| crystal | symmetry | functional | energy of the cheapest swap of two unlike atoms [eV] |
|---|---|---|---|
| LiGa2AsSe2 | I-4m2, tetragonal | r²SCAN+rVV10 | 1.19 |